{"formula": "As₂BrCClSr₂", "sg": "Cm", "xc": "HSE", "remark": "without LO-TO splitting", "maximum zone-center phonon frequency (no LO-TO splitting) [1/cm]": 1116}
{"formula": "Hf2SSe2Te", "sg": "P3m1", "case": "+0.75% uniaxial strain along [11-20]", "xc": "HSE06+D3(BJ)", "density of states within about 0.2 eV of the Fermi energy [states/eV per atom]": 0.132, "energy relative to the unstrained structure [meV per atom]": 0.497, "uniaxial stress σ (positive in tension) [GPa]": 0.846}